With DFT-r2SCAN, we obtain for Sr2Ca6Pt (Fm-3m) an average atomic basin volume of strontium from Bader analysis of 36.3 Å^3, an average atomic basin volume of calcium from Bader analysis of 39.4 Å^3 and an average atomic basin volume of platinum from Bader analysis of 66.7 Å^3.

Calculations on KBi3O4I2 (Amm2) with DFT-r2SCAN yield an electron effective mass for density of states calculations of 0.75 m₀, a N<sub>C</sub> (300 K) of 1.6e+19 per cm³, a gap to the next-higher conduction band of 0.53 eV, a hole effective mass of 1.1 m₀, a hole DOS effective mass of 2.8 m₀ and an effective density of states for holes at room temperature of 1.2e+20 per cm³.

Calculations on Mn<sub>3</sub>C<sub>2</sub> (#167) with DFT-r2SCAN yield a real part of the relative permittivity at 633 nm of 5.8 and a dielectric loss factor ε″ at 633 nm wavelength of 24.

With DFT-r2SCAN, we obtain for Mn<sub>3</sub>Pt<sub>12</sub>Sb (#123) a 5p-projected electron count per Sb site in the occupied bands of 3.0 and a mean energy of the filled antimony 5p states measured from the Fermi level of -5.83 eV.